Computed values

crystal, space group, system, theory, remark, result
SnSSe, P3m1, "neutral Se monovacancy (site 2 of 2), 24 atoms per supercell", PBE+D3(BJ), -, mean outward shift of the defect site's first shell of neighbours 0.000 Å; largest shift of a host atom 0.625 Å
BeZrSi, P6_3/mmc, "(11-20) facet, 5.6 Å slab", DFT (LDA), doubtful: it includes the strain energy of another functional's geometry, surface energy 2.8 J/m2
Ga2In3AlTe4S4, Pm, "neutral Te monovacancy (next to 2 Al, 1 Ga and 1 In), 28-site supercell, all Δμ = 0 relative to the elemental phases", DFT-PBE, -, formation energy 0.3 eV
elemental cadmium, I4/mmm, "(101) facet, 13.9 Å slab", DFT (LDA), -, density of states within about 0.2 eV of the Fermi level 0.409 states/eV per atom